Q: What does rev-vdW-DF2 give for a 2-atom Ru cluster on α-cristobalite SiO2(101) with 4.9 Si-CH3 per nm² (lowest form found, unreacted with the surface) (remark: the same calculation in r2SCAN+rVV10 missed its lab check; may include a change of the surface itself; rests on an intact structure that is metastable against reacting with the surface; a cluster changed between flat and heaped in this method; its magnetic state differs between methods; the flat form isn't level)?
A: The energy gain per atom on clustering of isolated adatoms (positive if clustering is favourable) is 1.29 eV, the dissociation energy for loss of one atom as an isolated adatom is 2.57 eV, the E$_f$/atom, referenced to the bulk metal is 4.96 eV and the E$_b$ = (E$_{slab}$ + n E$_{atom}$ − E$_{cluster}$/slab)/n is 2.20 eV.

Q: What does RPBE + transition-state theory with r2SCAN vibrations give for YSi (Cmcm) (0.2 at% Si above stoichiometry) (remark: the same calculation in r2SCAN missed its lab check on diffusion in compounds; a lower path may exist)?
A: The activation energy for net-transport (not tracer) diffusion of Si along the b axis at 300 °C is 2.01 eV, the lg D of Si parallel to b at 100 °C, mass-transport diffusivity rather than tracer diffusivity, D in cm² s⁻¹ is -32.6, the lg D of Si parallel to b at 300 °C, mass-transport diffusivity rather than tracer diffusivity, D in cm² s⁻¹ is -23.1 and the lg D of Si parallel to b at 400 °C, mass-transport diffusivity rather than tracer diffusivity, D in cm² s⁻¹ is -20.5.

Task: estimate the ωB97M-V/C-PCM//B3LYP-D4 result for the aqueous cleavage of the Si-Br bond of Si(SiH3)3-Br (a cluster model of silicon after a halogen's etch) by NH3 (3 further explicit waters, etchant at 1 mol/L, associative path) (remark: this method missed its lab check; the change with temperature is unreliable).
Answer: log10 of the reaction rate per bond in 1/s from the Eyring equation at 80 °C with 1 M etchant 4.6

Q: What does r2SCAN give for interstitial H (charge +1) in amorphous In-Ga-Zn-O (In:Ga:Zn = 1:1:4) (remark: not checked against measurements; a learned potential made the glass; without the cell's charged background, about 0.2 eV higher per unit of positive charge; with the core hole its sign may differ; some sites include a lasting rearrangement of the glass)?
A: The mean of 15 per-site averages of the initial-state O 1s XPS binding energy shift for non-hydroxyl oxygen within 4 Å of the defect, with respect to the same atoms in its absence is 0.07 eV, the initial-state O 1s BE shift (avg. over non-OH O within 4 Å of the defect vs. same atoms without it, min. of 15 sites) is -0.04 eV and the initial-state O 1s BE shift (avg. over non-OH O within 4 Å of the defect vs. same atoms without it, max. of 15 sites) is 0.16 eV.

Task: estimate the TASK on r2SCAN geometries result for the inclusion of four hexagonally stacked layers on (111) in AlAs (F-43m) (both faces together, repeated every 53 Å) (remark: not checked against measurements; a shift away from the gap comes only from the repetition).
Answer: calculated band gap reduction 0.011 eV, VBM shift relative to the perfect crystal 0.051 eV and conduction-band-edge shift with respect to the defect-free crystal, ΔE$_{CBM}$ 0.040 eV

Task: estimate the PBE0-D3(BJ)//ωB97X-D3(BJ) result for e + CFClBrI → Br + CFClI+ + 2e (dissociative ionization, gas phase).
Answer: minimum energy thermochemically required for the reaction at 0 K 10.33 eV

Task: estimate the ωB97M(2)//PBE0-D3(BJ) result for the gas-phase reaction SiEt4 + NH3 → SiEt3(NH2) + C2H6 (remark: not checked against measurements; the barrier from the reactants' complex may be much higher).
Answer: single-step enthalpy barrier at 298 K from separated reactants 228.4 kJ/mol

Task: estimate the HSE06 result for Ir$_\text{i}$ in α-Al$_2$O$_3$ (R$\bar{3}$c) (net spin moment: 0 μB for charge +1, 1 μB for charge 0) (remark: one charge is never the lowest (negative U); such barriers missed their lab check, and real ones can be far lower).
Answer: E$_b$ (Marcus), electron capture, q = +1 0.03 eV, classical barrier to hole trapping by the defect in charge state 0, from configuration-coordinate curves 2.39 eV and Marcus hole-capture barrier, q = 0 1.38 eV

Task: estimate the r2SCAN+rVV10 result for the reaction Si-Si + HF → Si-F + H-Si of one molecule with one Si-Si bond in amorphous Si$_{40}$O$_{70}$ cell representing SiOₓ at x = 1.75 (at one 2.32 Å bond picked as typical, with the attacked Si bonded to 3 O and 1 Si, and the leaving Si to 3 O and 1 Si at angles of 104°, 114° and 115° to the bond, in the product) (remark: the glass is a bond-switching model).
Answer: Bader charge on the attacked Si atom 3.27 e, Bader charge q(Si) of the leaving atom 3.12 e, q$_{Bader}$(F of the molecule) -0.85 e and net atomic charge of the transferred H from Bader analysis -0.68 e

Q: What does CCSD(T)//ωB97X-D3(BJ) give for gaseous TiCl2(OH) (name: dichloro(hydroxo)titanium) (remark: not checked against measurements)?
A: The vertical electron affinity is 0.92 eV.

Q: What does LAK + Boltzmann transport with a constant relaxation time give for BaPtGe$_3$ (I4mm) (after r2SCAN structural relaxation) (remark: the same calculation in r2SCAN missed its lab check on Hall coefficients for a constant mean free path; a component's sign depends on the scattering that is assumed)?
A: The ordinary R$_H$ (B ∥ a, B → 0, 295 K) is 2.96 ×10⁻¹⁰ m³/C, the low-field ordinary Hall coefficient R$_H$ at 295 K for B ∥ c is 5.55 ×10⁻¹⁰ m³/C and the orientation-averaged normal Hall coefficient at 295 K (low field, negative for n-type conduction) is 3.82 ×10⁻¹⁰ m³/C.

Q: What does PBE0-D3(BJ)//ωB97X-D3(BJ) give for the gas-phase dissociative electron attachment e⁻ + InMe2(NMe2) → InMe(NMe2)⁻ + CH3 (remark: not checked against measurements)?
A: The minimum energy thermochemically required for the reaction at 0 K is 1.10 eV.

Q: What does ωB97M-V/SMD//B3LYP-D4 with no outer waters give for aqueous [MoCl6]²⁻ (octahedral, triplet) (remark: a species may have a lower form)?
A: The IAO net charge q(Mo) is 1.20 e, the mean q$_{IAO}$ per Cl ligand is -0.53 e and the spin density condensed to the molybdenum atom is 1.85.

Task: estimate the DD-r2SCAN result for Zn$_\text{La}$ in A-type La$_2$O$_3$ (net spin moment: 1 μB for charge -2, 0 μB for charge -3) (remark: one charge is never the lowest (negative U); such values missed their lab check).
Answer: Franck–Condon shift d$_{FC}$ in charge state -2, from the geometry of charge state -3 1.58 eV, electron–phonon coupling strength (Huang–Rhys factor) in charge state -2, from the geometry of charge state -3 54, ħΩ (charge -2, -2/-3 configuration coordinate) 26 meV, Franck–Condon shift d$_{FC}$ in charge state -3, from the geometry of charge state -2 1.30 eV, electron–phonon coupling strength (Huang–Rhys factor) in charge state -3, from the geometry of charge state -2 58 and ħΩ (charge -3, -2/-3 configuration coordinate) 19 meV

Q: What does r2SCAN+rVV10//rev-vdW-DF2 give for the reaction of adsorbed IrCl(CO)$_3$ with adsorbed AlH$_2$ to form adsorbed Ir(CO)$_3$ and AlH$_2$Cl on Ir(111) (remark: the same calculation in rev-vdW-DF2 missed its lab check; a bond is so stretched that an adsorbate may be little more than its pieces)?
A: The ΔE‡ from the separately adsorbed reactants is 0.40 eV.

Task: estimate the PBEsol result for W at the Σ7 (0001) twist boundary in hexagonal close-packed Ru (areal solute density 1/1.33 nm⁻²) (remark: only its sign in r2SCAN was checked against measurements).
Answer: Rice-Wang strengthening energy per solute atom (positive = strengthening, negative = embrittling), solute left at its as-cleaved site 0.17 eV

Task: estimate the optB88-vdW//r2SCAN+rVV10 result for the reaction O-H* + HfCp(NMe2)3 → O-Hf(C5H5)(NMe2)2* + HNMe2 (with further changes of bonds; HfCp(NMe2)3 = (cyclopentadienyl)tris(dimethylamido)hafnium) on TiN(111) with a full monolayer of O at the next-layer N lattice sites and 1/3 ML H bonded to O (supercell area of 0.93 nm²) (remark: not checked against measurements; other bonds change too; the gaseous product is hardly bound there).
Answer: energy of the adsorbed products relative to the separated reactants -2.34 eV

Task: estimate the rev-vdW-DF2 result for a (111)-oriented TiSi surface (Pnma) (outer planes as cut: Si/Ti/Si/Si at depths of 0.0/0.1/0.8/1.1 Å, axes: 6.5 × 3.6 × 5.0 Å) (remark: not checked against measurements).
Answer: work function Φ 4.44 eV

Task: estimate the optB88-vdW//rev-vdW-DF2 result for cyclo[C(CH)CCHCHCH]_ads → cyclo[C(C)CCHCHCH]_ads + H_ads at the Al/Sc-terminated Al$_3$Sc(111) surface (remark: not checked against measurements).
Answer: ΔE$_{rxn}$ (species adsorbed separately) 0.47 eV

Task: estimate the r2SCAN+rVV10 result for one N2 molecule in glassy HfSiO$_4$ (remark: not checked against measurements; a learned potential made the glass; in some cells what the saddle joins is unconfirmed, or the top is approximate, as no saddle converged).
Answer: gas permeation barrier, taken as the maximum insertion energy along the easiest path through the glass with respect to the free gas (median of 5 supercells) 1.76 eV, permeation barrier height ΔE‡ + ΔZPE (highest point of the easiest path through the glass minus the free gas, median of 5 cells) 1.82 eV, median diffusion barrier over 5 cells (highest point on the lowest-barrier path through the glass, relative to the lowest-energy site) 1.80 eV and median ZPE-corrected diffusion barrier over 5 cells, from the most stable site to the highest point of the easiest path through the amorphous network 1.82 eV

Q: What does ωB97M-V/SMD//B3LYP-D4 with no outer waters give for aqueous [Ni(C3H3O4)(H2O)4]⁺ (octahedral, triplet, ligand bound by 2 carboxyl O, protonated at carboxyl O; ligand, in any protonation state: malonate)?
A: The HOMO energy level (E$_{HOMO}$) is -10.131 eV, the LUMO energy level (E$_{LUMO}$, potentially a diffuse state) is 0.474 eV, the solvation energy from a continuum solvent model is -401.2 kJ/mol and the electric dipole moment μ (centre-of-mass origin) is 15.70 D.

Q: What does r2SCAN+rVV10 give for SrTiO$_3$ (perovskite, 4 f.u. cell, 1 Hf in place of Ti) (coherent (111) epilayer on SrRuO$_3$ substrate, SG P1) (remark: not checked against measurements; for one orientation of the dopants)?
A: The largest deviation of O from its ideal lattice site is 0.38 Å.

Q: What does r2SCAN with a full core hole give for an O atom (neighbours Ga at 1.84 Å (which has 4 O), Zn at 1.94 Å (4 O), In at 2.14 Å (5 O)) in low-density non-crystalline InGaZnO$_4$ (mass density 4.75 g/cm³) (sample 1, generated by quenching, no defect introduced, smeared by 1 eV, energy axis anchored to the peak position measured for ZnO) (remark: such values missed their lab check; a learned potential made the glass)?
A: The O K-edge absorption onset at a cross section of 0.25 Mb is 531.61 eV, the intensity-weighted mean energy of the O K-edge absorption (528–548 eV) is 538.63 eV, the oxygen K-edge absorption peak energy (1st of 5 peaks) is 533.8 eV, the O K-edge absorption peak energy (2nd of 5 peaks) is 536.0 eV, the hν at O K-edge XAS peak 3 of 5 is 538.7 eV and the location of the 4th of 5 maxima in the O K-edge absorption cross-section is 543.5 eV.

Q: What does optB88-vdW//rev-vdW-DF2 give for *C$_2$H$_6$ → *C$_2$H$_5$ + *H over Mo(110) (remark: the same calculation in rev-vdW-DF2 missed its lab check)?
A: The activation energy (E$_a$) relative to the adsorbed reactant state is 0.76 eV and the transition-state energy referenced to the vapor-phase reactant is 0.46 eV.

Task: estimate the PBE0-D3(BJ)//ωB97X-D3(BJ) result for the polar dissociation of an isolated GeF$_3$I molecule to GeF$_3$⁻ and I⁺ by electron impact (remark: not checked against measurements).
Answer: minimum energy thermochemically required for the reaction at 0 K 9.43 eV

Task: estimate the HSE06 result for C on O's site in β-Ga2O3 (C2/m) (on the O site with 3 Ga neighbours at a mean 1.91 Å, net spin 1 μB at charge +3 and 0 μB at charge +2, in a metastable form at charge +2) (remark: it has rearranged away from the named sites; one charge is never the lowest (negative U); such energies were too low in their lab check).
Answer: vertical optical emission energy, conduction band to defect, charge +3 before capture 0.06 eV and vertical photoionisation energy for electron release from charge state +2 3.27 eV

Q: What does HSE06-D3(BJ)//r2SCAN+rVV10 give for the reaction PH3(g) → PH2* + H* (dissociative adsorption; PH2 goes to the Ge atom and H to the P atom) at the two atoms of one dimer (bare Ge and bare P) on clean Ge(001)-2×1 (2.56 nm² cell) (remark: not checked against measurements; its electronic state is in doubt; the adsorbed state is at another site)?
A: The energy of adsorption before reaction, with negative values for bound states is -1.22 eV.

Q: What does r2SCAN give for Ti at the coincidence-site interface formed by Ru(0001) and wurtzite-type AlN(000$\bar{1}$) with N termination (most open Ru site substituted (one solute per 0.76 nm²), 4:3 commensurate cells, misorientation 30°, AlN strains 0.5% and 0.5%) (remark: not checked against measurements; an idealized interface, with no sites tried inside the AlN)?
A: The segregation energy ΔE$_{seg}$ from a bulk Ru substitutional site (negative if bound) is -1.77 eV.

Task: estimate the RPBE result for Si on the W site at the (112)[1$\bar{1}$0] symmetric tilt grain boundary in C11b WSi$_2$ (one antisite atom per 0.82 nm²) (remark: not checked against measurements; the antisite atom relaxes over 1 Å off that site).
Answer: lowest segregation energy, referenced to a substitutional site in bulk WSi$_2$ (negative values favour segregation) -2.50 eV

Q: What does r2SCAN give for interstitial O in amorphous In-Ga-Zn oxide (In:Ga:Zn = 3:1:2) (at a site where it rests at charge 0 as a peroxide ion, with O bonded to Zn at 2.16 Å, In at 2.21 Å, In at 2.40 Å, and O bonded to In at 2.12 Å, In at 2.25 Å) (remark: a learned potential made the glass; not checked against measurements, and a related check on crystals missed; a single hole may be bound too weakly; one site in one model; includes a lasting rearrangement of the glass)?
A: The effective electron correlation energy (U) is 0.04 eV.

Task: estimate the r2SCAN-D4//ωB97X-D3(BJ) result for the gas-phase dissociative electron attachment e⁻ + GaHEt2 → GaEt2 + H⁻ (remark: not checked against measurements).
Answer: minimum energy thermochemically required for the reaction at 0 K 2.61 eV

Task: estimate the r2SCAN+rVV10 result for one He atom in amorphous hydrogenated silicon carbide (a-SiC:H) containing 42 at.% hydrogen (Si$_{40}$C$_{44}$H$_{60}$ model) (one amorphous cell, at the diffusion path's bottleneck, nearest atom 1.83 Å from its center in the gas-free matrix, minimum penetrant–matrix distance He–H 1.92 Å) (remark: not checked against measurements; the glass is a bond-switching model).
Answer: activation energy for permeation, from the gas phase to the top of the easiest path through the glass 0.33 eV, activation energy for diffusion, from the most stable site to the top of the easiest path through the glass 0.34 eV and zero-point energy correction to the permeation barrier 0.04 eV